crystal	space group	system	method	remark	result
rhombohedral Sb2Te3	R-3m, No. 166	Ru in an interstitial position	r2SCAN+rVV10	the spin is unsure; a lower state may be missing	no. of unpaired electrons for defect charge +1 1; no. of unpaired electrons for defect charge -2 0.0; Ru local moment for q = +1 (PAW sphere) 0.44 μ_B
amorphous InGaZnO4 cooled from the melt at 270 K/ps	-	O atom (bonded to 3 In; 4.00 Å from the defect) at an O vacancy (charge +2; the missing O was bonded to 1 In, 1 Ga and 2 Zn; nearest metals Ga at 2.2 Å, In at 2.4 Å, Zn at 2.7 Å, Zn at 2.9 Å and Ga at 3.3 Å)	r2SCAN meta-GGA	such values missed their lab check; a learned potential made the glass	¹⁷O quadrupole coupling constant (C_Q) 3.81 MHz; η_Q 0.18
single Rh adatom on a free-standing pristine 1H-MoSe2 monolayer	-	at the energy maximum along the penetration reaction coordinate	r2SCAN+rVV10	-	absolute out-of-plane displacement from the sheet mid-plane 0.41 Å; Bader charge on the Rh atom -0.07 e; local magnetic moment on the Rh atom from Hirshfeld partitioning 0.25 μ_B; net spin magnetization 1 μ_B; shortest Rh–Se distance d_min 2.37 Å; shortest Rh–Mo distance d_min 2.39 Å
BH2(ads) on Cl-precovered Mo(110) with an Cl areal density of 8.9 × 10^14 cm⁻²	-	simulation cell of 1.12 nm² in the surface plane	optB88-vdW//rev-vdW-DF2	the same calculation in rev-vdW-DF2 missed its lab check on clean surfaces; the layer rearranges into a higher form than its reference, and a lower one may exist	formation energy relative to BH3(g) and H2(g) -1.01 eV; adsorption energy relative to that on the clean surface (positive = destabilized) 1.30 eV
bare Ru(0001)	-	reaction NiCp2 → C10H9Ni* + H* (by C-H scission; NiCp2 = bis(cyclopentadienyl)nickel), 1.01 nm² cell	r2SCAN+rVV10	not checked against measurements	ΔE_rxn (separated reactants → adsorbed products, surface annealed) -4.43 eV
initially bare Si0.5Ge0.5(100), with buckled dimers (p(2×2)), after adsorbing 0.8 HCl per nm²	-	removal of one surface atom as GeH(g), lateral cell area of 1.23 nm²	RPBE//r2SCAN+rVV10	not checked against measurements; an upper bound; one random arrangement of the alloy	minimum removal energy over the sites sampled, any ligands coming from the surface 4.86 eV
an isolated pair of neutral Zn and Xe atoms	-	lowest electronic state found, spin-unrestricted	scalar-relativistic r2SCAN	-	net number of unpaired spins at a separation of 1.4 Å 0.00; net number of unpaired spins at a separation of 1.5 Å 0.00; net number of unpaired spins at a separation of 1.6 Å 0.00; net number of unpaired spins at a separation of 1.8 Å 0.00; net number of unpaired spins at a separation of 2 Å 0.00; net number of unpaired spins at a separation of 2.2 Å 0.00
β-Si3N4(0001) with 6.0 F and 6.0 NH per nm²	-	surface Si atom (bonded to F and 3 N; 1.3 Å below the surface's top heavy atom; one of 9 alike)	r2SCAN on r2SCAN+rVV10 geometries	-	ground-state q_Bader(Si) 3.14 e; q_Bader(Si) with the core hole (hole charge included) 3.22 e
Cl ligand detachment on Al-terminated Al3Ta(110) (Al(CH3CH(CH2)CH3)Cl → Al(CH3CH(CH2)CH3) + Cl, all species adsorbed)	-	-	RPBE//rev-vdW-DF2	no saddle was found on the path; the top lies below the separated reactants or products	E_max(proposed path) − E(adsorbed reactant) 0.34 eV
bond scission of adsorbed CH3NH that gives CH3N* and H* on copper (111)	-	-	optB88-vdW//rev-vdW-DF2	the same calculation in rev-vdW-DF2 missed its lab check	reaction barrier measured from the adsorbed reactant 1.37 eV
epsilon-CoSi	-	W substituting for Co	DFT (PBEsol)	not checked against measurements	ΔE_f at a hydrostatic volume change ΔV/V_0 = -1.5% 244 meV; ΔE_f at a hydrostatic volume change ΔV/V_0 = +1.5% -234 meV; change in defect formation energy at -2% biaxial strain in the (001) plane 407 meV; change in defect formation energy at +2% biaxial strain in the (001) plane -369 meV; formation energy relative to the unstrained crystal at -1% strain under [100] uniaxial stress 71 meV; formation energy relative to the unstrained crystal at +1% strain under [100] uniaxial stress -68 meV
reaction Ge(OH)⁺(g) → Ge⁺(g) + OH(g)	-	-	ωB97M-V//ωB97X-D3(BJ)	not checked against measurements	E_diss at 0 K 5.09 eV
grain boundary diffusion of C along the Σ5 (210)[001] symmetric tilt grain boundary in fcc Rh	-	-	r2SCAN meta-GGA	this method missed its lab check	E_a along [001], with any defect formation energy included 1.14 eV; E_a along [1-20], with any defect formation energy included 1.43 eV; minimum activation energy over directions, referenced to bulk diffusion -0.47 eV; difference between grain-boundary and bulk activation energies plus segregation energy (lowest-barrier direction) -1.51 eV
B1-phase Ga0.75Sc0.25N with Lu occupying 8.33% of cation sites	-	relaxed lattice parameters and positions (zero stress), one Ga32Sc12Lu4N48 SQS, no configurational averaging	DFT (PBEsol)	not checked against measurements	lattice parameter a 4.341 Å
gas-phase dissociative electron attachment e⁻ + Li(Me-amd) → Li⁻ + Me-amd	-	Me-amd: N,N'-dimethylacetamidinato	r2SCAN-D4//ωB97X-D3(BJ)	not checked against measurements	thermodynamic threshold energy at 0 K 3.09 eV
4H-SiC	-	H in an interstitial position neighboring P substituting for C, 4H polytype, charge +1, spin 1/2, on the hexagonal site of C, about Cs symmetry, nucleus: Si with 3 C at 1.85 to 1.86 Å, 1 H at 1.95 Å and 1 P at 2.16 Å, 1.95 Å from the atom with the most spin	HSE06 hybrid DFT	this charge is never the stable one; the isotropic part lacks core polarization	²⁹Si HFC A_xx (principal value of smallest magnitude) -57.4 MHz; middle principal silicon-29 HFC value by magnitude -59.8 MHz; largest-magnitude principal component of A(²⁹Si) -71.0 MHz
amorphous SiO2 with 4.1 OH per nm²	-	Cl atom (in C3H8ClOSi; bonded to Si; accepting an H bond from O) of the adsorbed product of the step O-Si(nPr)Cl2* + H2O → O-Si(nPr)Cl(OH)* + HCl (earlier: Si(nPr)Cl3 binds at O-H and loses Cl as HCl), coverage 0.69 per nm²	PBEsol ΔSCF on r2SCAN+rVV10 geometries	not checked against measurements; one small patch, and a learned potential made the glass; the surface is metastable, as it has a lower form; the product may have lower forms	core-level Cl 2p3/2 binding-energy shift (relative to Cl bonded to Si in gaseous Si(nPr)Cl3) -0.61 eV
bare TiN(100) surface	-	reaction Ru(chd)(CO)3 → Ru(chd)(CO)2* + CO* (Ru(chd)(CO)3 = tricarbonyl(1,3-cyclohexadiene)ruthenium) at a full inhibitor layer of butanal (bound by butanal → C4H7O* + ½ H2; 5.6 per nm²), less one molecule per cell,, 1.78 nm² supercell, gas pressure 10 Pa	transition-state theory on optB88-vdW//r2SCAN+rVV10	not checked against measurements; its electronic state is in doubt; the product can fall back, so it assumes a further step that takes 1 s; with estimated vibrations	log10 of the net rate per site in s⁻¹ at 150 °C, for this reaction in the absence of competing ones -22.1; log10 of the net rate per site in s⁻¹ at 250 °C, for this reaction in the absence of competing ones -20.8; log10 of the net rate per site in s⁻¹ at 350 °C, for this reaction in the absence of competing ones -19.9
the gas-phase dissociative ionization e⁻ + SiH3(CH2SiMe3) → SiH2(CH2SiMe3)⁺ (rearranged) + H + 2 e⁻	-	-	CCSD(T)//ωB97X-D3(BJ)	not checked against measurements	thermodynamic threshold energy at 0 K 10.08 eV
amorphous indium zinc oxide with an atomic In:Zn ratio of 1:5	-	O atom (bonded to 4 Zn; 3.79 Å from the defect) at interstitial H (charge +1; as a hydroxyl; nearest metals Zn at 2.5 Å, Zn at 2.5 Å, Zn at 2.5 Å, Zn at 2.6 Å and Zn at 2.7 Å)	r2SCAN meta-GGA	such values missed their lab check; a learned potential made the glass	¹⁷O quadrupole coupling constant (C_Q) 2.17 MHz; η_Q 0.70
reaction Ir(hfac)(CO)* → Ir(hfac)* + CO* on Ir(211)	-	hfac: hexafluoroacetylacetonate	r2SCAN+rVV10//rev-vdW-DF2	this method puts whole depositions too far uphill	Δ_rE for separately adsorbed species -0.50 eV
transition state of the gas-phase reaction MoH2Cp2 + HOSiH2OSiH2OH → MoH(OSiH2OSiH2OH)Cp2 + H2	-	singlet path; path: proton relay through the neighboring OH; second reactant: a molecular model of a pair of neighbouring silanols; surface modeled: silica	ωB97X-D3(BJ)	-	imaginary frequency ν‡ (absolute value) 599 cm⁻¹; length of the additional Mo-O bond between the two reactants 2.86 Å; MBO(Mo–O) for the additional bond between reactants 1 and 2 0.19; length of the additional Mo-H bond between the two reactants 2.37 Å; MBO(Mo–H) for the additional bond between reactants 1 and 2 0.17; Hirshfeld fragment charge (first reactant) 0.63 e
polar orthorhombic Hf0.5Zr0.5O2 (space group 29) with cation-site Be at 9.38% and compensating O vacancies on 4.69% of the O sublattice	-	zero external stress, single Zr15Hf14Be3O61 SQS cell, concerted ferroelectric switching via tetragonal geometry	HSE06 on r2SCAN+rVV10 geometries	not checked against measurements; the tetragonal structure is distorted; the reversed state isn't stable	E_b to reach the tetragonal phase 53.6 meV per formula unit
gas-phase reaction Sc(OiPr)3 → Sc(OH)(OiPr)2 + propene	-	-	PBE0-D3(BJ)	not checked against measurements	ΔrH(298 K) 75.2 kJ/mol; entropy of reaction at 298 K and 1 bar 180 J/(mol K)
aqueous cleavage of the Si-O bond of SiH2(SiH3)-OH (a cluster model of silicon) by F⁻	-	plus 3 explicit H2O, etchant conc. 1 M, proceeding associatively	r2SCAN-D4/SMD//B3LYP-D4	this method missed its lab check; rough, as its top isn't a saddle	ΔG‡(25 °C, largest rise from reactants or any earlier minimum) 77.1 kJ/mol; log10 of the pseudo-first-order Eyring rate constant per bond in s⁻¹ at 25 °C and 1 mol/L etchant -0.7
amorphous In-Ga-Zn oxide (In:Ga:Zn = 5:1:3)	-	In atom (neighbours O at 2.04, 2.06, 2.13, 2.15 and 2.27 Å; nearest metal In at 3.17 Å; 2.32 Å from the defect) at interstitial H (charge +1; as a hydroxyl; nearest metals In at 2.3 Å, In at 2.5 Å, In at 2.6 Å, Ga at 2.6 Å and In at 3.2 Å)	r2SCAN meta-GGA	not checked against measurements; a learned potential made the glass; without the cell's charged background, about 0.2 eV higher per unit of positive charge; with the core hole its sign may differ	In 1s XPS binding energy shift (initial-state approximation) referenced to the mean of all In sites in the defect-free film 0.29 eV; change in the atom's initial-state In 1s binding energy on introducing the defect 0.43 eV
cubic Y2O3	Ia-3	Ga on Y's site, on the 8a site with 6 O neighbours at a mean 2.28 Å	r2SCAN meta-GGA	this charge state isn't settled	r_min(Ga–O), charge state q = +3 1.86 Å; off-center displacement of Ga (charge state +3) 0.52 Å; r_min(Ga–O), charge state q = +1 2.00 Å; off-center displacement of Ga (charge state +1) 0.16 Å; r_min(Ga–O), charge state q = 0 2.10 Å; off-center displacement of Ga (charge state 0) 0.01 Å
ferroelectric orthorhombic HfO2	-	W_i diffusion, path: the lowest for long-range travel along one line, charge +2	DFT (PBEsol)	not checked against measurements	lowest principal value of the elastic dipole difference, saddle point minus orientation-averaged ground state (positive = expansive) -24.9 eV; intermediate principal value of the saddle-point elastic dipole tensor relative to the orientation-averaged ground state (positive = expansive) 4.4 eV; maximum eigenvalue of the elastic dipole difference P_saddle − ⟨P_gs⟩, with ⟨ ⟩ the average over orientations (positive = expansive) 9.0 eV
decomposition of adsorbed CH2NH2 to adsorbed CH2 and adsorbed NH2 on Al/Sc-terminated Al3Sc(111)	-	-	harmonic transition-state theory on rev-vdW-DF2	this method missed its lab check on barriers	log10 k_fwd (s⁻¹) at 200 °C 1.8; log10 k_fwd (s⁻¹) at 300 °C 3.8; log10 k_fwd (s⁻¹) at 400 °C 5.2; log10 of the reverse reaction rate per site in s⁻¹ at unit coverages and 300 °C -6.2
L12 Al3Sc(111) / Si-terminated fluorite CoSi2(111) junction	-	stack order bottom → top, 3:7 coincidence-lattice match, strained by at most 0.3%, twist angle 11° between consecutive crystals' close-packed rows	r2SCAN meta-GGA	an idealized interface	net QTAIM charge per unit area of the lower Al3Sc 7.3 e/nm²; upper-CoSi2 net Bader charge per unit area -7.3 e/nm²
SiO2/Si(110) stack	-	Si atom (bonded to 1 H at 1.52 Å, 1 O at 1.72 Å and 3 Si at 2.36 to 2.44 Å; bonded to the added H; 0.4 Å into the Si from the interface) at interstitial H (charge -1; 0.1 Å into the Si from the interface) in a stack	HSE06 hybrid DFT	one small model of the interface	IAO partial charge on Si in the ground state 0.48 e
amorphous In-Ga-Zn oxide (In:Ga:Zn = 4:1:1)	-	O atom (of a hydroxyl; neighbours In at 2.12 Å (which has 6 O), In at 2.12 Å (5 O), In at 2.38 Å (6 O); H at 0.978 Å; 0.98 Å from the defect) at interstitial H (charge +1; as a hydroxyl; nearest metals In at 2.3 Å, In at 2.6 Å, Zn at 2.6 Å, In at 2.6 Å and In at 2.8 Å), 1 eV broadening, energy scale calibrated to ZnO's measured peak	r2SCAN with a full core hole	not checked against measurements; a learned potential made the glass	O K-edge absorption cross section at the 1st of 2 peaks 1.19 Mb; X-ray absorption cross-section σ at the 2nd of 2 O K-edge peaks 1.11 Mb